Simulation summary

At the PET-OMat-S (machine-learned potential) level, monoclinic Sc$_4$CoRh$_5$Sn$_4$ [Pm, #6] shows a cell volume per atom of 18 Å3/atom. At the r2SCAN+D3(BJ)-ATM level, a (11$\bar{2}$0) slab of rhombohedral rubidium hexafluororuthenate(V) [R$\bar{3}$m, #166] (11.7 Å thick layer) shows a net spin moment of 0.4 μ_B/atom. According to BLYP, tetragonal Mn$_2$Pd$_3$ [I4/mmm, #139] (remark: not the ground state) has a computed energy band gap of 0.0 eV. According to r2SCAN meta-GGA, a (110) slab of tetragonal ordered Hf$_{0.25}$Zr$_{0.75}$N [P4/mmm, #123] (11.4 Å thick layer) has a WF of 2.1 eV. According to HSE12, a neutral palladium antisite on the ruthenium site (PdRu) in tetragonal RuPt$_4$Pd [P4/mmm, #123] (54 atoms per supercell) has a density of states within about 0.4 eV of the Fermi energy of 0.826 states/eV per atom. At the r2SCAN meta-GGA level, molybdenum at the tantalum position (MoTa) in cubic Ta$_6$GaSb [Pm$\bar{3}$, #200] (1 of 24 replaced) shows a density of states within about 0.4 eV of the Fermi energy of 0.891 states/eV per atom. At the DFT (PBEsol) level, cubic ordered Mg$_{0.75}$Hg$_{0.25}$Te [P$\bar{4}$3m, #215] shows a polycrystalline longitudinal elastic wave velocity v$_l$ of 3.329 km/s, a shear sound speed (polycrystalline) of 1.576 km/s and a Debye temperature Θ$_D$ from the average sound velocity of 163.5 K. According to SevenNet-0 (machine-learned potential), a neutral bismuth antisite on the selenium site (BiSe) in laitakarite (Bi$_4$Se$_2$S) (28-site supercell, all Δμ = 0 relative to the elemental phases) (remark: doubtful: it includes the strain energy of another functional's geometry) has a ΔE$_f$ of 1.1 eV. According to r2SCAN meta-GGA, a neutral vacant palladium site (VPd) (7-fold site) in hexagonal CaPd$_3$Ge$_2$ [P6$_3$/mmc, #194] (36 atoms per supercell) has a density of states within about 0.4 eV of the Fermi energy of 0.430 states/eV per atom. According to DFT-LDA, tetragonal CaCoMnGe$_2$ [I$\bar{4}$m2, #119] has a net spin moment of 0.4 μ_B/atom. At the DFT-LDA level, a (110) slab of tetragonal Fe$_4$Pt$_3$Ni [P4/mmm, #123] (5.6 Å thick layer) shows a density of states within about 0.2 eV of the Fermi energy of 1.017 states/eV per atom, a degree of spin polarisation around E$_F$ of -54.59 % and a maximum site-projected spin moment of 3.185 μB. According to r2SCAN+rVV10+SOC, Pb substituting for Sn in Pd2AuSnSb [P3m1] (1 in 6) (remark: doubtful: it includes the strain energy of another functional's geometry) has a substitution energy E$_{sub}$ of 0.6 eV. According to MS1, a neutral vacant zirconium site (VZr) in cubic Hf$_6$Zr$_2$N [Fm$\bar{3}$m, #225] (36-site supercell, all Δμ = 0 relative to the elemental phases) (remark: doubtful) has a ΔE$_f$ of 2.7 eV. At the r2SCAN meta-GGA level, a (110) slab of tetragonal TiW$_4$ [I4/m, #87] (5.0 Å thick layer) shows a WF of 4.2 eV. According to HISS, a two-dimensional crystal of triclinic ZrS$_2$I$_2$ [P$\bar{1}$, #2] (3-layer) has a computed energy band gap of 2.6 eV. At the MACE-MPA-0 (machine-learned potential) level, Ag2PbBr4 [C2/m] shows a lowest optical phonon frequency at Γ (imaginary shown as negative) of 17.89 cm⁻¹. According to DFT (PBEsol), a (001) slab of tetragonal Ba$_2$AgO$_4$ [I4/mmm, #139] (6.4 Å thick layer) has a surface energy per unit area of 0.5 J/m². According to vdW-DF-cx, a (110) slab of cubic TiPdNiAl [F$\bar{4}$3m, #216] (10.6 Å thick layer) has a density of states within about 0.2 eV of the Fermi energy of 0.766 states/eV per atom. At the DFT (PBEsol) level, a (010) slab of monoclinic Ba$_6$IrO$_2$ [C2/m, #12] (6.5 Å thick layer) shows a WF of 2.1 eV. At the GAM level, a (11$\bar{2}$0) slab of hexagonal Ba$_2$Ga$_3$Si [P$\bar{6}$m2, #187] (6.5 Å thick layer) shows a density of states within about 0.2 eV of the Fermi energy of 0.753 states/eV per atom. According to r2SCAN meta-GGA, a neutral Se vacancy (site 2 of 2) in a sheet of Mo4S5Se2Te (36-atom cell) (remark: doubtful) has an electron affinity of 4.4 eV. At the r2SCAN meta-GGA level, a (11$\bar{2}$0) slab of trigonal TaTi$_2$O$_6$ [P$\bar{3}$1m, #162] (9.9 Å thick layer) shows a maximum site-projected spin moment of 0.640 μB. According to DFT (PBEsol), monoclinic Ni$_8$Au$_3$ [C2/m, #12] has an average distance d$_{avg}$ from Au to the 12 nearest atoms of 2.643 Å. At the N12 level, the (10-10) surface of TaIrCo [P63/mmc] (3.7 Å film) shows a surface energy per unit area of 2.7 J/m². At the HSE12s level, a (010) slab of monoclinic ordered In$_{0.2}$Ga$_{0.8}$As [Cm, #8] (8.1 Å thick layer) shows a VBM depth below vacuum of 5.5 eV. At the HSE06 hybrid DFT level, monoclinic Pt$_7$Ag$_5$ [P2/m, #10] shows a density of states within about 0.4 eV of the Fermi energy of 0.585 states/eV per atom. At the DFT (PBEsol) level, ZrAuAl2 [Cmcm] shows an E$_{form}$ of -0.6 eV atom⁻¹. At the DFT-LDA level, tetragonal CZTS [I$\bar{4}$, #82] shows a computed E$_{gap}$ (HOMO-LUMO) of 0.274 eV. According to PET-OMat-S (machine-learned potential), tetragonal LaRhNiP$_2$ [P4/nmm, #129] has a C44 of 98.50 GPa, a Poisson's ratio (Hill) of 0.273, a polycrystalline longitudinal elastic wave velocity v$_l$ of 5.688 km/s, a shear sound speed (polycrystalline) of 3.179 km/s and a Debye temperature Θ$_D$ from the average sound velocity of 417.0 K. According to OFR2, tetragonal Sc$_{10}$Ge$_4$N$_3$ [I4/mmm, #139] has a density of states within about 0.4 eV of the Fermi energy of 0.608 states/eV per atom. According to DFT (PBEsol), trigonal KLi$_2$AcBi$_2$ [P$\bar{3}$m1, #164] has an E$_{form}$ of -0.7 eV atom⁻¹. At the r2SCAN meta-GGA level, trigonal Sc$_3$Cu$_4$Sn$_2$ [P31m, #157] shows a density of states within about 0.4 eV of the Fermi energy of 0.544 states/eV per atom.